DFT results

| formula | symmetry | functional | remark | ΔHf [eV/atom] |
|---|---|---|---|---|
| YScAl2As4 | R-3m | DFT-PBEsol | - | -0.79 |
| ordered Cd0.8Hg0.2Te | Imm2, orthorhombic | PET-OMat-S (machine-learned potential) | - | -0.40 |
| InNiAuMn | P-43m, cubic | DFT-PBEsol | - | -0.01 |
| Ga5InSbAs5 | P3m1, trigonal | PET-OMAD-S (machine-learned potential) | - | -0.24 |
| ordered InGa0.5Al0.5O3 | Cm, monoclinic | SevenNet-0+D3(BJ) (machine-learned potential) | - | -2.00 |
| InSi2NbO8 | I-4m2 | DFT-PBEsol | - | -2.55 |
| FeCoNi2 | F-43m | LAK | doubtful: it includes the strain energy of another functional's geometry | -0.04 |
| Li2SrTaNbSe7 | Cmmm | DFT-PBEsol | - | -0.88 |